Calculated properties

the reaction CH2C(O)CHC(C)O* → CH2C(O)CHCO* + C* on Ru(10-11) by harmonic transition-state theory on RPBE//rev-vdW-DF2 → base-10 logarithm of the forward reaction rate constant in s⁻¹ at 200 °C 4.0, base-10 logarithm of the forward reaction rate constant in s⁻¹ at 300 °C 5.8, base-10 logarithm of the forward reaction rate constant in s⁻¹ at 400 °C 7.0, log10 kb (s⁻¹ per site, unit coverages) at 300 °C -2.3
conversion of adsorbed RhCl(CO)2 and adsorbed boron into adsorbed Rh(CO)2 and adsorbed BCl on Rh(211) by harmonic transition-state theory on optB88-vdW//rev-vdW-DF2 (remark: the same calculation in rev-vdW-DF2 missed its lab check on barriers; a lower path, on which other bonds change too, may exist; the barrier may be too low, as DFT didn't follow the whole path) → log10 k_fwd (s⁻¹ per site, unit coverages) at 200 °C 0.8, log10 k_fwd (s⁻¹ per site, unit coverages) at 300 °C 2.9, log10 k_fwd (s⁻¹ per site, unit coverages) at 400 °C 4.4, log10 kb (s⁻¹ per site, unit coverages) at 300 °C 3.2
NH3(ads) → NH2(ads) + H(ads) on the Mo(111) surface by harmonic transition-state theory on optB88-vdW//rev-vdW-DF2 (remark: the same calculation in rev-vdW-DF2 missed its lab check on barriers) → base-10 logarithm of the forward reaction rate constant in s⁻¹ at 200 °C 4.9, base-10 logarithm of the forward reaction rate constant in s⁻¹ at 300 °C 6.2, base-10 logarithm of the forward reaction rate constant in s⁻¹ at 400 °C 7.0, log10 kb (s⁻¹ per site, unit coverages) at 300 °C -0.5, log10 of the probability of reaction per surface impingement from the gas at 300 °C -0.3
ring cleavage of surface-bound cyclo[C(CH3)(NCH3)N(CH3)Si] to give the open-chain species SiC(CH3)(NCH3)2* on Ir(111) by harmonic transition-state theory on r²SCAN+rVV10//rev-vdW-DF2 (remark: the same calculation in rev-vdW-DF2 missed its lab check on barriers; only an estimate, as no saddle converged; further bonds break past the saddle) → base-10 logarithm of the forward reaction rate constant in s⁻¹ at 200 °C -12.9, base-10 logarithm of the forward reaction rate constant in s⁻¹ at 300 °C -8.4, base-10 logarithm of the forward reaction rate constant in s⁻¹ at 400 °C -5.1